Simulation summary

ordered W0.5Mo0.5MnP2 (P-6m2) by r²SCAN -> bulk modulus K 149 GPa
Ti3SiC (Pnma) by r²SCAN -> bulk modulus K 169 GPa
MnZn4Te4Se (I-4) by r2SCAN+rVV10 -> bulk modulus K 53 GPa
ScPtCu2 (Pmmn) by r²SCAN -> bulk modulus K 143 GPa
Ta5Nb4Mo (P4/mmm) by r²SCAN -> bulk modulus K 197 GPa
La2PdSn (Amm2) by r²SCAN -> bulk modulus K 60 GPa
Sn2P2O7 (stannous pyrophosphate) (P-1) by r2SCAN+rVV10 -> bulk modulus K 18 GPa
Al5Au2La (Immm) by r²SCAN -> bulk modulus K 102 GPa
Al4CuPt (P4/mmm) by r²SCAN -> bulk modulus K 121 GPa
YMnB4 (Pbam) by r²SCAN -> bulk modulus K 192 GPa
NbNiPd (Cmcm) by r²SCAN -> bulk modulus K 213 GPa
Ru2DyP2 (I4/mmm) by r²SCAN -> bulk modulus K 178 GPa
PdAgP2O7 (C2) by r²SCAN -> bulk modulus K 115 GPa
Ti4Mo3 (C2/m) by r²SCAN -> bulk modulus K 167 GPa
NiRhSn2 (Pnnm) by r²SCAN -> bulk modulus K 136 GPa
C14H12B2O4 (P2_1/c) by r2SCAN+rVV10 -> bulk modulus K 24 GPa